Relaxed structures from a DFT study of a regular Si-O bond near the interface of SiO2 on the polar faces of GaN

They can include metastable forms and reference structures, such as a clean host or a free molecule. Learned potentials proposed many of the starting structures, and made any amorphous part.

A reaction's end (ClGa79H7N75O73Si33), relaxed in HSE06:
268
Lattice="11.4786 0 0 -0.4415 11.4701 0 0.483 -0.349 25.1699" pbc="T T T"
N 2.321 8.867 0.441
N 8.474 7.222 0.514
N 4.616 11.137 0.612
N 9.402 4.201 0.704
N 6.268 4.898 0.746
N 3.246 5.751 0.716
N 0.137 6.495 0.727
N 5.429 8.034 0.692
N 10.728 9.582 0.832
N 1.91 0.478 0.857
N 10.333 1.206 0.912
N 7.221 1.943 0.903
N 1.031 3.486 0.854
N 7.739 10.375 0.858
N 4.136 2.738 0.967
Ga 4.093 9.37 1.218
Ga 8.034 5.449 1.269
Ga 1.902 7.079 1.265
Ga 10.274 7.753 1.258
Ga 7.218 8.568 1.331
Ga 1.048 10.105 1.321
Ga 6.779 0.134 1.396
Ga 3.741 0.901 1.356
Ga 9 2.451 1.444
Ga 2.788 4.012 1.433
Ga 11.143 4.755 1.37
Ga 5.021 6.221 1.37
Ga 0.583 1.721 1.502
Ga 5.906 3.204 1.527
Ga 9.476 10.908 1.499
N 1.926 7.062 3.243
N 10.276 7.791 3.245
N 4.122 9.333 3.215
N 3.709 0.904 3.332
N 11.172 4.737 3.325
N 8.09 5.508 3.258
N 5.02 6.272 3.309
N 7.221 8.552 3.283
N 1.048 10.083 3.281
N 6.786 0.138 3.354
N 0.61 1.693 3.42
N 8.983 2.453 3.393
N 5.905 3.205 3.438
N 2.797 3.994 3.364
N 9.446 10.862 3.42
Ga 3.248 5.789 3.938
Ga 0.148 6.539 3.898
Ga 8.535 7.272 3.939
Ga 5.445 8.065 3.919
Ga 2.38 8.829 3.92
Ga 10.766 9.556 3.948
Ga 1.939 0.392 3.959
Ga 10.317 1.185 4.029
Ga 7.227 1.917 4.021
Ga 4.12 2.696 3.99
Ga 1.03 3.489 3.994
Ga 9.402 4.251 3.973
Ga 6.348 5.011 3.981
Ga 7.669 10.33 3.979
Ga 4.577 11.092 3.955
N 1.931 0.392 5.909
N 4.129 2.707 5.933
N 1.037 3.475 5.923
N 9.405 4.243 5.927
N 6.348 5.011 5.927
N 3.271 5.781 5.88
N 0.162 6.536 5.867
N 8.54 7.279 5.902
N 5.468 8.062 5.89
N 2.394 8.835 5.877
N 10.774 9.568 5.9
N 7.681 10.332 5.937
N 4.591 11.095 5.913
N 10.324 1.172 5.972
N 7.226 1.926 5.959
Ga 3.698 0.906 6.522
Ga 2.802 4.007 6.525
Ga 11.184 4.746 6.519
Ga 1.943 7.048 6.49
Ga 10.305 7.798 6.532
Ga 1.054 10.081 6.546
Ga 6.797 0.138 6.568
Ga 0.629 1.683 6.562
Ga 8.992 2.449 6.574
Ga 5.905 3.225 6.557
Ga 8.094 5.513 6.603
Ga 5.029 6.283 6.559
Ga 7.229 8.554 6.569
Ga 4.153 9.319 6.563
Ga 9.456 10.839 6.566
N 1.967 7.051 8.417
N 6.813 0.144 8.523
N 3.704 0.913 8.456
N 0.656 1.682 8.514
N 8.998 2.431 8.518
N 5.907 3.23 8.506
N 2.793 4.026 8.453
N 11.179 4.732 8.455
N 5.05 6.282 8.518
N 10.298 7.8 8.485
N 7.247 8.559 8.536
N 4.176 9.319 8.539
N 1.058 10.073 8.506
N 9.482 10.833 8.529
N 8.083 5.503 8.574
Ga 4.101 2.73 9.041
Ga 0.199 6.529 8.993
Ga 1.972 0.38 9.148
Ga 10.36 1.172 9.113
Ga 7.219 1.947 9.148
Ga 1.049 3.498 9.125
Ga 9.43 4.216 9.145
Ga 3.271 5.788 9.139
Ga 2.382 8.799 9.121
Ga 4.587 11.147 9.104
Ga 6.306 4.988 9.247
Ga 8.554 7.285 9.205
Ga 5.51 8.029 9.201
Ga 10.795 9.542 9.184
Ga 7.71 10.344 9.167
N 4.037 2.762 10.922
N 0.256 6.537 10.862
N 3.293 5.813 11.046
N 2.013 0.351 11.103
N 10.405 1.163 11.05
N 7.195 1.953 11.103
N 1.009 3.526 11.087
N 9.42 4.181 11.093
N 2.436 8.803 11.082
N 7.767 10.37 11.117
N 4.573 11.174 11.072
N 8.549 7.27 11.196
N 5.535 8.061 11.228
N 10.832 9.48 11.213
N 6.253 4.962 11.266
Ga 4.19 9.366 11.442
Ga 11.173 4.849 11.595
Ga 6.821 0.161 11.706
Ga 3.751 1.055 11.717
Ga 0.693 1.697 11.651
Ga 9.006 2.385 11.699
Ga 5.758 3.114 11.723
Ga 2.797 4.05 11.742
Ga 10.39 7.599 11.657
Ga 9.556 10.855 11.658
Ga 8.065 5.435 11.77
Ga 1.946 7.003 11.753
Ga 1.151 10.041 11.829
Ga 7.303 8.625 11.908
Ga 4.939 6.286 11.969
O 10.672 5.995 13.082
O 4.888 2.065 13.191
H 2.888 4.127 13.264
H 1.712 6.911 13.26
O 8.917 1.794 13.422
O 6.069 11.196 13.407
O 10.078 11.211 13.54
O 8.214 5.264 13.558
O 1.222 9.724 13.646
Cl 1.434 1.583 13.706
O 7.417 8.962 13.712
O 4.693 6.436 13.794
H 10.798 10.693 13.942
Si 9.629 5.528 14.254
Si 9.559 0.811 14.485
Si 6.872 10.296 14.46
Si 4.895 2.42 14.797
O 6.017 3.607 14.899
O 3.003 8.08 14.937
Si 2.192 9.478 14.92
O 3.314 10.657 14.936
O 10.116 4.178 14.982
Si 3.807 6.68 15.125
O 8.095 11.203 15.091
O 3.473 2.953 15.344
O 2.7 5.483 15.328
O 9.601 6.766 15.303
O 10.442 1.612 15.567
O 5.313 1.142 15.688
O 5.801 10.083 15.666
O 0.909 3.474 15.875
Si 4.526 11.047 15.948
Si 10.818 3.151 16.009
Si 2.432 4.019 15.973
O 7.308 5.817 16.02
Si 6.707 4.301 16.187
O 1.337 9.577 16.272
Si 8.469 6.895 16.44
O 4.665 6.769 16.547
O 7.819 3.275 16.741
O 8.116 8.469 16.662
O 10.356 9.901 16.874
O 5.556 4.45 17.316
O 10.243 3.31 17.531
O 2.668 4.119 17.543
Si 0.354 9.604 17.522
Si 8.886 9.623 17.513
O 4.06 10.829 17.478
O 7.933 10.904 17.736
Si 5.187 5.937 17.864
O 9.044 6.417 17.874
Si 8.712 3.171 18.095
O 0.418 8.175 18.298
O 0.789 10.802 18.538
O 6.532 6.436 18.676
O 8.451 1.78 18.855
Si 2.696 4.869 18.948
Si 4.739 -0.163 19.005
Si 7.872 0.283 19.03
O 4.016 5.817 18.97
O 9.279 9.181 19.026
O 8.247 4.339 19.128
Si 8.051 5.951 19.071
O 6.283 0.261 19.158
O 1.391 5.803 19.161
O 3.876 1.185 19.261
Si 0.909 7.291 19.569
O 2.784 3.66 20
O 3.892 10.07 19.99
Si 1.087 -0.15 20.078
O 2.19 8.026 20.216
O 1.57 1.374 20.333
Si 3.037 2.101 20.309
Si 9.329 10.097 20.37
O 8.027 11.047 20.367
O 8.527 6.614 20.456
O 10.577 11.115 20.478
O 11.159 7.119 20.627
Si 2.769 9.358 20.926
O 1.544 10.406 21.054
Si 9.705 7.355 21.285
O 9.416 8.939 21.476
O 3.921 2.178 21.658
O 5.357 0.056 22.34
O 3.207 8.917 22.43
Si 4.823 1.491 22.793
O 9.628 6.756 22.81
O 5.717 8.979 23.416
O 6.032 2.269 23.549
O 4.949 4.521 23.49
O 11.069 4.618 23.543
O 1.128 7.657 23.535
O 9.811 2.246 23.62
O 8.379 4.419 23.644
O 2.351 5.056 23.567
O 1.137 1.186 23.746
O 6.975 6.579 23.663
O 7.805 -0.237 23.82
O 4.276 6.941 23.815
Si 2.305 8.702 23.782
Ga 5.617 10.722 23.781
O 9.922 10.659 23.841
Ga 0.785 5.904 23.937
Si 8.527 7.062 23.95
O 8.314 8.647 23.852
O 1.682 10.209 23.884
O 3.711 1.05 23.955
Ga 6.617 4.019 23.961
Ga 10.871 0.9 24.109
Si 9.81 3.782 24.051
Si 3.798 5.405 24.091
Si 5.743 7.58 24.094
Si 2.333 0.286 24.271
Si 8.458 10.179 24.262
H 7.681 1.556 25.049
H 1.522 3.081 25.003
H 11.155 9.353 24.987
H 4.703 2.403 25.123
